DFT results

According to PBEsol+D3(BJ), a lead-for-germanium substitution (6-fold site) in Al6Ge5 (R-3c, no. 167) (site fraction 1/20) (remark: doubtful: it includes the strain energy of another functional's geometry) has a substitutional energy of 1.09 eV.

At the r2SCAN+rVV10 level, a rhodium-for-iridium substitution in Y2IrSi2 (C2/m, no. 12) (site fraction 1/6) shows a substitutional energy of -0.01 eV.

According to r2SCAN meta-GGA, Ti substituting for Mn (5-fold site) in Mn3N2 (P4/mmm) (1 in 24) has a substitutional energy of -1.90 eV.

According to r2SCAN meta-GGA, a nitrogen-for-boron substitution in Nb3B2 (P4/mbm, no. 127) (site fraction 1/12) has a substitutional energy of 1.06 eV.

At the HSE06 hybrid DFT level, a hafnium-for-zirconium substitution (13-fold site) in Zr4MoIn3 (P4/mmm, no. 123) (site fraction 1/16) shows a substitutional energy of 0.03 eV.

At the DFT (PBEsol) level, a cesium-for-rubidium substitution in vacancy-ordered double perovskite Rb2PdI6 (site fraction 1/8) shows a substitutional energy of -0.23 eV.

According to N12, Bi substituting for Cu in Sr2CuO3 (Immm) (1 in 5) (remark: doubtful: it includes the strain energy of another functional's geometry) has a substitutional energy of 0.73 eV.

According to BEEF-vdW, a bismuth-for-hafnium substitution (3-fold site) in Sc2Hf3N4 (P-3m1, no. 164) (site fraction 1/12) (remark: doubtful: it includes the strain energy of another functional's geometry) has a substitutional energy of 2.98 eV.

At the r2SCAN meta-GGA level, Mn substituting for Fe (site 1 of 2) in FeSi2 (Cmce) (1 in 8) shows a substitutional energy of 0.25 eV.

At the PET-OMAD-S (machine-learned potential) level, a lead-for-silver substitution in TiMo5IrAg (Pmm2, no. 25) (site fraction 1/4) shows a substitutional energy of 0.11 eV.

According to DFT-LDA, substitutional aluminum in alpha-Co (P6_3/mmc, no. 194) (site fraction 1/36) (remark: doubtful: it includes the strain energy of another functional's geometry) has a substitutional energy of -0.91 eV.

At the MACE-MPA-0 (machine-learned potential) level, a potassium-for-rubidium substitution in Cs3RbHg2Sn2 (Pm, no. 6) (site fraction 1/4) shows a substitutional energy of 0.00 eV.

According to r2SCAN+rVV10, a cadmium-for-palladium substitution in Sc3Pd2Zn7 (C2/m, no. 12) (site fraction 1/6) (remark: doubtful: it includes the strain energy of another functional's geometry) has a substitutional energy of 0.86 eV.

According to r2SCAN+D3(BJ), Cu substituting for Ta (site 2 of 2) in 4Hb-TaSe2 (P63/mmc) (1 in 12) has a substitutional energy of 3.63 eV.

According to HSE06 hybrid DFT, a bromine-for-sulfur substitution (next to 3 Pb and 2 Sn) in Pb3SnS4 (Amm2, no. 38) (site fraction 1/12) (remark: doubtful: it includes the strain energy of another functional's geometry) has a substitutional energy of 0.27 eV.

At the HSE06 hybrid DFT level, an arsenic-for-vanadium substitution in A15 V3Au (Pm-3n, no. 223) (site fraction 1/24) (remark: doubtful: it includes the strain energy of another functional's geometry) shows a substitutional energy of -0.05 eV.

At the DFT (PBEsol) level, a sulfur-for-tellurium substitution (next to 4 Hg) in CdHgSeTe (P-4m2, no. 115) (site fraction 1/8) shows a substitutional energy of -0.08 eV.

According to DFT (PBEsol), a phosphorus-for-carbon substitution (next to 3 Hf, 2 Nb and 1 Ta) in Hf3Ta2NbC6 (P-1, no. 2) (site fraction 1/12) has a substitutional energy of 1.25 eV.

At the AM05 level, a molybdenum-for-titanium substitution (site 2 of 3) in Ti3WAl2C2 (P3m1, no. 156) (site fraction 1/12) (remark: doubtful: it includes the strain energy of another functional's geometry) shows a substitutional energy of 0.76 eV.

At the r2SCAN+D4 level, a chlorine-for-selenium substitution in Mg2CuGaSe4 (I-42m, no. 121) (site fraction 1/20) (remark: doubtful: it includes the strain energy of another functional's geometry) shows a substitutional energy of 0.42 eV.

According to MACE-MPA-0 (machine-learned potential), an indium-for-niobium substitution (site 1 of 2) in monoclinic Nb6C5 (site fraction 1/18) has a substitutional energy of 4.15 eV.

According to optB88-vdW, In substituting for Zn in YSc2Pd4Zn (R-3m) (1 in 4) (remark: doubtful: it includes the strain energy of another functional's geometry) has a substitutional energy of -0.03 eV.

At the HSE06 hybrid DFT level, a magnesium-for-cobalt substitution in Co3Si (P6_3/mmc, no. 194) (site fraction 1/18) shows a substitutional energy of 0.15 eV.

At the r2SCAN meta-GGA level, W substituting for Nb in TiNb2Mo (Fm-3m) (1 in 32) shows a substitutional energy of -0.02 eV.

At the HSE06 hybrid DFT level, a palladium-for-nickel substitution (site 2 of 3) in Pt5Ni7 (C2/m, no. 12) (site fraction 1/21) (remark: doubtful: it includes the strain energy of another functional's geometry) shows a substitutional energy of 0.33 eV.

At the OFR2 level, a gallium-for-zinc substitution (12-fold site) in Hf3Zn3N (Fd-3m, no. 227) (site fraction 1/12) (remark: doubtful: it includes the strain energy of another functional's geometry) shows a substitutional energy of -0.31 eV.

At the DFT (PBEsol) level, an antimony-for-tin substitution in Rh7Sn (Fm-3m, no. 225) (site fraction 1/4) shows a substitutional energy of 0.16 eV.

At the r2SCAN meta-GGA level, Nb substituting for Pd in Pd (Fm-3m) (1 in 27) shows a substitutional energy of -3.03 eV.

At the r2SCAN meta-GGA level, a vanadium-for-silicon substitution in YSi2 (P6/mmm, no. 191) (site fraction 1/24) (remark: doubtful) shows a substitutional energy of -0.20 eV.

At the HSE06 hybrid DFT level, a selenium-for-arsenic substitution (site 3 of 4) in In3Ga3P2As4 (P1, no. 1) (site fraction 1/8) (remark: doubtful: it includes the strain energy of another functional's geometry) shows a substitutional energy of 0.37 eV.

At the r2SCAN+rVV10 level, a thallium-for-aluminum substitution in 2H delafossite CuAlO2 (site fraction 1/18) shows a substitutional energy of 8.55 eV.

At the HSE06 hybrid DFT level, a phosphorus-for-oxygen substitution in ilmenite-type NiTiO3 (site fraction 1/24) (remark: not the ground state; doubtful: it includes the strain energy of another functional's geometry) shows a substitutional energy of 6.81 eV.